Simulation summary

r2SCAN+U+rVV10 predicts that Na3Cu(NO3)4 (#148) has an atomic volume of 11.3 A^3/atom.
r2SCAN+rVV10 predicts that Bi2Cu4Sb2O4S5 (#139) has a calculated energy gap of 0.00 eV.
r2SCAN+U predicts that Ni8CoGe7Te8O48 (P312) has an E_f of -1.39 eV per atom.
r²SCAN gives a (112)-oriented ScTa2N surface (#139) a surface energy γ of 2.19 J/m^2.
r²SCAN predicts that the (210) surface of Na3VO4 (Pnma) has a valence band maximum below the vacuum level of 5.05 eV.
r2SCAN+rVV10 gives RbPrSe4 (#125) (remark: 4f moments left out) a magnetization M of 0.00 μB per atom.
HSE06 gives burnt lime (#194) a calculated energy gap of 5.56 eV. Experiment gives CaO (Fm-3m) a band gap of 6.9 eV (direct, optical).
derived from HSE06, and from the study of doping limits (r2SCAN+rVV10, against HSE06's band edges) predicts that CaY3ZnInSe8 (#160) has a doping-limit window width of 0.52 eV.
r²SCAN predicts that the (110) surface of AgSbO3 (Fd-3m) has a surface energy γ of 1.40 J/m^2.
r²SCAN predicts that a (110)-oriented Heusler ScCu2Al surface has a vacuum work function of 3.83 eV.
r²SCAN predicts that NaLiPt4Al8 (R-3m) has an atomic volume of 17.3 A^3/atom.
a search for hops corrected in HSE06 (with a learned potential, which alone relaxed some or all structures) predicts that Ca3Lu4O9 (#12) (ion: Cu, by: interstitial, directions: 1) has a HSE06 migration barrier of interstitial Cu along the lowest-energy path of 1.37 eV.
r²SCAN gives NaCo4Be2As2 (#123) an atomic volume of 12.8 A^3/atom.
r²SCAN gives a neutral N-site vacancy in Ti3B8O6N8 (#4) (N-rich limit) an E_form of 7.51 eV.
r2SCAN+rVV10 predicts that Hg2AlBr2Cl3 (#4) has a ρ of 4.97 g/cm3, an E_hull (compound itself excluded from the hull) of 44 meV per atom and a cohesion energy of 2.65 eV per atom.
r²SCAN predicts that YTiGe (#129) has an E_f of -0.82 eV per atom.
r2SCAN+rVV10 predicts that a neutral Sb vacancy in OsPt3Sb3As3Te2 (P21) has a change in net magnetic moment per vacancy of 0.91 Bohr magnetons.
r²SCAN gives Ho3Cu3AlSi2 (#189) a B_0 of 97 GPa.
r²SCAN gives BeGeAsP (Cc) a ρ of 4.19 g/cm3, an E_hull (compound itself excluded from the hull) of 3 meV per atom and a cohesion energy of 3.77 eV per atom.
r²SCAN predicts that HgAl2SiO6 (C2) has a calculated lowest direct bandgap of 2.55 eV.
r2SCAN, of the electrons alone, at long wavelengths predicts that Ca3MoO6 (#146) has a refractive index of 2.042 and an optical birefringence of 0.018.
r2SCAN+rVV10 gives KBaFeS4 (#62) an E_f of -1.17 eV per atom.
r²SCAN gives a (110)-oriented Zr4BN surface (#115) a surface energy γ of 1.68 J/m^2.
HSE06 gives Ba4Sr5Mn8TiO27 (#160) a calculated energy gap of 3.63 eV.